[SCAN+rVV10] RbLiPtF₆ in P3̄1c (remark: doubtful): me* = 6.68 m0
[PBEsol+D3] C₁₆F₈I₂ in P2₁/c: me* = 2.77 m0